Simulation summary

When crystalline Ga(iPr-guan)3 (molecular crystal, sp. gr. P-1, Z(primitive) = 2, assumed isotypic with the In analogue) is calculated with r2SCAN-D4//rev-vdW-DF2 (remark: the same calculation in rev-vdW-DF2 missed its lab check on differences between like compounds), the sublimation enthalpy ΔH_sub at 298 K is 128.5 kJ mol⁻¹.